Computed values

At the TASK level, V_As with H added near the fully strained In<sub>0.5</sub>Ga<sub>0.5</sub>As/InP(001) interface (distance from interface 1 into the In<sub>0.5</sub>Ga<sub>0.5</sub>As: 0.8 Å) (remark: one site in one model; shallow levels aren't counted) shows an energetically favoured charge state with E<sub>F</sub> at the top of the In<sub>0.5</sub>Ga<sub>0.5</sub>As valence band of 0.00 e and a stable charge state for the Fermi level at the In<sub>0.5</sub>Ga<sub>0.5</sub>As conduction band minimum of -1 e.
According to HISS, a vacancy on an O site with Cl incorporated, near the interface of Al<sub>2</sub>O<sub>3</sub> on In<sub>0.5</sub>Ga<sub>0.5</sub>As(001) with As termination (in amorphous Al<sub>2</sub>O<sub>3</sub>, 1.0 Å from interface 1, where the upper (001) face of In<sub>0.5</sub>Ga<sub>0.5</sub>As, terminated by As, meets Al<sub>2</sub>O<sub>3</sub>) (remark: one site in one model; shallow levels aren't counted; the defect moves or rebonds away from this site; includes a wider rearrangement of the stack) has an energetically favoured charge state with E<sub>F</sub> at the top of the In<sub>0.5</sub>Ga<sub>0.5</sub>As valence band of 1 e and a stable charge state for the Fermi level at the In<sub>0.5</sub>Ga<sub>0.5</sub>As conduction band minimum of -1 e.